PBEsol predicts that SrLa₃Zn₂ [No. 123] has an E_f of -0.1 eV/atom.